r²SCAN run on TiMo2Sn (Ama2, #40) finished: interband contribution to ε_2 at 3 eV = 23, interband contribution to ε_2 at 5 eV = 8.2
r²SCAN run on PdTi3S6 (R-3) finished: interband contribution to ε_2 at 3 eV = 11, interband contribution to ε_2 at 5 eV = 7.9
r²SCAN run on Sr2Cu4As3P (P-4m2, #115) finished: interband contribution to ε_2 at 0.5 eV = 52, interband contribution to ε_2 at 0.75 eV = 30, interband contribution to ε_2 at 1 eV = 14, interband contribution to ε_2 at 1.25 eV = 6.1, interband contribution to ε_2 at 1.5 eV = 4.7, interband contribution to ε_2 at 2 eV = 3.6
r2SCAN+rVV10 run on Sn3As4 (C2/m, #12) finished: interband contribution to ε_2 at 3 eV = 16, interband contribution to ε_2 at 5 eV = 8.2